Formula; System; Theory; Remark; Result
an Al vacancy near the interface of Al2O3 on Al0.25Ga0.75N(0001); 0.8 Å into the Al0.25Ga0.75N from interface 1, the Ga face, (0001), of Al0.25Ga0.75N against Al2O3, at a site bonded to 3 N + 1 O, Fermi level at the VBM of Al0.25Ga0.75N, against fcc Al; hybrid DFT (HSE06); "one site in one model; a hybrid's energy for a metal is a doubtful reference; not checked against measurements"; "E^f (q = -1) 10.67 eV; E^f (q = -2) 12.53 eV; E^f (q = -3) 14.91 eV"
CH3CH2C on Si-terminated Mo5Si3(110); -; RPBE//rev-vdW-DF2; the same calculation in rev-vdW-DF2 missed its lab check; formation energy relative to CH4(g) and H2(g) 2.85 eV